Computed values

CoPd5 (space group P-62m) by r2SCAN (remark: doubtful: the result may have an error that comes from the set-up or the analysis; without LO-TO splitting) -> top optical phonon 196 cm⁻¹
Ag2CdSnSTe3 (space group Cm), -3% axial strain in the [010] direction by r2SCAN (remark: without LO-TO splitting) -> top optical phonon 295 cm⁻¹
Sr4MnCuO6 (space group C2/m) by HSE06 -> volume 15.0 Å³ per atom
Sc2SbO2 (space group I4/mmm) by OFR2 -> volume 16.2 Å³ per atom
InZn2 (space group R-3m) by r2SCAN -> volume 20.5 Å³ per atom
Ni-Sn compound Ni3Sn (space group I4/mmm) by LDA (remark: doubtful: it includes the strain energy of another functional's geometry) -> energy relative to the Pm-3m structure 23.44 meV/atom
scandium yttrium nitride (ScY2N3) (space group Immm) by HSE06 -> theoretical band gap 0.99 eV
strontium calcium indium nitride (Sr2CaInN) (space group P4/mmm) by HSE12s (remark: without LO-TO splitting) -> top optical phonon 282 cm⁻¹